Crystal  System  Method  Distance from the Ar atom to its nearest neighbour, Ru (charge +2) [Å]  Distance from the Ar atom to its nearest neighbour, Ru (charge +1) [Å]
FeSi-type RuSi  Ar_i  DFT (r2SCAN)  2.19  2.20